compound & symmetry & case & functional & median free path ℓ of the phonons that carry heat [nm] & median speed of heat-carrying phonons [km s⁻¹] & median τ$_{ph}$ (heat carriers) [ps] \\
\hline
SrZrSi2O7 & P21/c & at 600 K & r2SCAN & 19 & 3.2 & 4.8 \\
strontium zinc palladium fluoride (SrZnPdF$_6$) & P312 & evaluated at temperature T = 300 K & r2SCAN & 17 & 2.2 & 7.8 \\